PET-OMat-S (machine-learned potential) gives N<sub>7</sub>Ti<sub>4</sub>Zr<sub>3</sub> in No. 71 (-3% biaxial strain in the (100) plane) an energy relative to the unstrained cell of 31.30 meV/atom and a mean in-plane stress, positive in tension of -16.34 GPa.
DFT (PBEsol) gives AlCu<sub>2</sub>GaO<sub>4</sub> in No. 164 (-1% biaxial strain in the (0001) plane) an energy relative to the unstrained cell of 2.298 meV/atom and a mean in-plane stress, positive in tension of -3.257 GPa.
CHGNet 0.3.0 (machine-learned potential) gives O<sub>8</sub>Si<sub>3</sub>Sn in No. 47 (+2% biaxial strain in the (001) plane, other dimensions held) an energy relative to the unstrained cell of 16.06 meV/atom and a mean in-plane stress, positive in tension of 13.61 GPa.
DFT (LDA) gives CGe<sub>2</sub>Si<sub>4</sub> in No. 8 (-3% biaxial strain in the (010) plane, other dimensions held) (remark: doubtful) an energy relative to the unstrained cell of 28.00 meV/atom.
PET-MAD-S 1.6 (machine-learned potential) predicts that BiGe<sub>2</sub>SbTe<sub>5</sub> in No. 8 (-0.75% biaxial strain in the (001) plane) has an energy relative to the unstrained cell of 2.185 meV/atom and a mean in-plane stress, positive in tension of -0.587 GPa.
DFT (PBEsol) gives Al<sub>2</sub>Bi<sub>2</sub>Li<sub>3</sub> in No. 12 (-2.4% biaxial strain in the (100) plane, other dimensions held) (remark: doubtful) an energy relative to the unstrained cell of 6.600 meV/atom.
DFT (PBEsol) predicts that GeNi<sub>2</sub>Si in No. 11 (-2.4% uniaxial strain along [100]) (remark: doubtful) has an energy relative to the unstrained cell of 3.923 meV/atom.
PBEsol+D3(BJ) gives anti-CdCl2-type Cs<sub>2</sub>O (+2.4% biaxial strain in the (0001) plane, other dimensions held) an energy relative to the unstrained cell of 3.762 meV/atom and a mean in-plane stress, positive in tension of 0.891 GPa.
MACE-MPA-0 (machine-learned potential) predicts that Ba<sub>2</sub>NbO<sub>6</sub>Sn in No. 123 (-0.75% biaxial strain in the (001) plane) has an energy relative to the unstrained cell of 1.339 meV/atom and a mean in-plane stress, positive in tension of -1.969 GPa.
DFT (PBEsol) predicts that Al<sub>3</sub>B<sub>5</sub>N<sub>8</sub> in No. 8 (+2% uniaxial strain along [100], other dimensions held) has an energy relative to the unstrained cell of 5.074 meV/atom and a uniaxial stress, positive in tension of 10.69 GPa.
PET-MAD-S 1.6 (machine-learned potential) predicts that monoclinic Ga<sub>2</sub>Se<sub>3</sub> (-0.75% biaxial strain in the (001) plane) has an energy relative to the unstrained cell of 0.699 meV/atom and a mean in-plane stress, positive in tension of -0.622 GPa.
PET-OMAD-S (machine-learned potential) gives B1 AlAs (-1.5% biaxial strain in the (001) plane) an energy relative to the unstrained cell of 5.636 meV/atom and a mean in-plane stress, positive in tension of -3.468 GPa.